{"formula": "BC3PSi3", "sg": "P3m1", "xc": "r²SCAN", "formation energy [eV per atom]": -0.3}
{"formula": "Ce2CoGe", "sg": "Amm2", "xc": "r²SCAN", "formation energy [eV per atom]": -0.5}
{"formula": "BHfIn", "sg": "P-3m1", "xc": "r²SCAN", "formation energy [eV per atom]": -0.6}
{"formula": "AuNiSb2", "sg": "Pnnm", "xc": "r²SCAN", "formation energy [eV per atom]": 0.0}
{"formula": "K2MgSiTe4", "sg": "I-42m", "xc": "r²SCAN", "formation energy [eV per atom]": -0.9}
{"formula": "orthorhombic perovskite NaO3Pa", "xc": "r2SCAN+rVV10", "formation energy [eV per atom]": -3.3}
{"formula": "CsO3Pa", "sg": "R-3", "xc": "r2SCAN+rVV10", "formation energy [eV per atom]": -3.3}
{"formula": "Rb3Cu8S6", "sg": "C2/m", "xc": "r²SCAN", "formation energy [eV per atom]": -0.6}
{"formula": "GeInNaO4", "sg": "Pnma", "xc": "r2SCAN+rVV10", "formation energy [eV per atom]": -2.0}
{"formula": "BaHN", "sg": "P4/nmm", "measured": "BaHN (Fm-3m): formation enthalpy = -225 kJ/mol (298 K)", "xc": "r2SCAN+rVV10", "formation energy [eV per atom]": -0.8}
{"formula": "P3Pr2Pt4", "sg": "I-4m2", "xc": "r²SCAN", "formation energy [eV per atom]": -1.2}
{"formula": "Na2Pt", "sg": "P6/mmm", "xc": "PBE", "formation energy [eV per atom]": -0.1}